Calculated properties

Crystal & Symmetry & System & expt. & Functional & Remark & Result \\
\hline
AlHI & Immm, #71 & on the lattice of InHI & - & DFT (PBEsol) & - & average ε∞ 7.356; isotropically averaged refractive index n(λ → ∞) 2.712 \\
Cs2PbBrI3 & Immm & +1.6% biaxial strain in the (001) plane & - & DFT (PBEsol) & - & average ε∞ 4.167; isotropically averaged refractive index n(λ → ∞) 2.041 \\
Ca₂Y₂AgAuTe₆ & Amm2, #38 & +2% biaxial strain in the (001) plane & - & DFT (r2SCAN) & doubtful & average ε∞ 8.793; isotropically averaged refractive index n(λ → ∞) 2.965 \\
Au₂SnSSe₂ & Cmc2₁, #36 & - & - & DFT (PBEsol) & doubtful & average ε∞ 7.457; isotropically averaged refractive index n(λ → ∞) 2.731 \\
In3Al2P5 & I-4m2 & - & - & DFT (PBEsol) & doubtful & average ε∞ 9.855; Tr(κL)/3 at 300 K 24.10 W/(m·K); lattice thermal conductivity κ⊥ (normal to c) at 300 K 28.75 W/(m·K); mean phonon thermal conductivity κph at 300 K, excluding phonon-isotope scattering 24.16 W/(m·K); isotropically averaged refractive index n(λ → ∞) 3.139 \\
MgCd₃S₃Se & P3m1, #156 & +1.2% biaxial strain in the (0001) plane & - & r²SCAN+D4 & - & average ε∞ 5.145; isotropically averaged refractive index n(λ → ∞) 2.268 \\
Mg2C & Fm-3m & +3% biaxial strain in the (001) plane & - & BLYP & doubtful & average ε∞ 9.253; isotropically averaged refractive index n(λ → ∞) 3.042 \\
YTeF & Pnma, #62 & on the lattice of YSeF & - & DFT (PBEsol) & - & average ε∞ 7.343; isotropically averaged refractive index n(λ → ∞) 2.710 \\
TlPF₆ (thallium(I) hexafluorophosphate) & R-3m, #166 & +0.8% biaxial strain in the (0001) plane & - & DFT (PBEsol) & - & average ε∞ 2.252; isotropically averaged refractive index n(λ → ∞) 1.501; birefringence n∥ − n⊥ relative to the optic axis 0.044; softest optical mode frequency at q = 0 (negative if unstable) 25.93 cm-1 \\
SrCaBi2O6 & R3 & -2.25% biaxial strain in the (10-10) plane & - & HLE16 & - & average ε∞ 4.250; isotropically averaged refractive index n(λ → ∞) 2.062 \\
Cd₃Mg₂SeTe₄ & I-4m2, #119 & at 1 GPa & - & DFT (PBEsol) & doubtful & average ε∞ 7.297; isotropically averaged refractive index n(λ → ∞) 2.701 \\
Cs₂AgAlCl₆ (cesium silver aluminum chloride) & Fm-3m, #225 & on the lattice of Cs2KAlCl6 & - & PBEsol+D3(BJ) & - & average ε∞ 3.222; isotropically averaged refractive index n(λ → ∞) 1.795; birefringence n∥ − n⊥ relative to the optic axis 0.000 \\
LiAlSnPbO₆ & R3, #146 & - & - & DFT (r2SCAN) & - & average ε∞ 4.549; isotropically averaged refractive index n(λ → ∞) 2.133 \\
K2Be2PAs & P-6m2 & - & - & N12 & doubtful & average ε∞ 6.618; isotropically averaged refractive index n(λ → ∞) 2.573 \\
NaScBi₂O₆ (sodium scandium bismuth oxide) & R3, #146 & - & - & r²SCAN+D3(BJ)-ATM & doubtful & average ε∞ 5.839; isotropically averaged refractive index n(λ → ∞) 2.416 \\
LiPbBr₃ (lithium lead bromide) & P2₁/m, #11 & - & - & GAM & doubtful & average ε∞ 3.844; isotropically averaged refractive index n(λ → ∞) 1.960 \\
Ba₄TeSeH₄ & Cmmm, #65 & - & - & DFT (r2SCAN) & - & average ε∞ 4.903; isotropically averaged refractive index n(λ → ∞) 2.214 \\
chalcopyrite silver aluminium selenide & - & at 1.5 GPa & AgAlSe2 (chalcopyrite, I-42d) at ambient pressure: refractive index 2.47 & DFT (PBEsol) & doubtful & average ε∞ 7.375; isotropically averaged refractive index n(λ → ∞) 2.716 \\
Ca₂MgTe₂S & Immm, #71 & - & - & r²SCAN+D4 & - & average ε∞ 5.762; isotropically averaged refractive index n(λ → ∞) 2.400 \\
Na₂HgBr₄ (sodium mercury bromide) & Cmmm, #65 & - & - & DFT (r2SCAN) & - & average ε∞ 3.339; isotropically averaged refractive index n(λ → ∞) 1.827 \\
CsAuZrF₆ (cesium gold zirconium fluoride) & C2, #5 & on the lattice of CsInZrF6 & - & DFT (r2SCAN) & doubtful: a control may not isolate what it is meant to, or may not be quite as described & average ε∞ 2.123 \\
BaLa2HfO6 & R3 & - & - & DFT (r2SCAN) & - & average ε∞ 4.053; isotropically averaged refractive index n(λ → ∞) 2.013; birefringence n∥ − n⊥ relative to the optic axis -0.064 \\
MgCdPbZnSe₄ & I-4, #82 & - & - & DFT (PBEsol) & - & average ε∞ 7.189; isotropically averaged refractive index n(λ → ∞) 2.681 \\
TlHF₂ & R-3m, #166 & +1% uniaxial strain along [0001] & - & DFT-LDA & - & average ε∞ 2.443; isotropically averaged refractive index n(λ → ∞) 1.563; birefringence n∥ − n⊥ relative to the optic axis -0.035 \\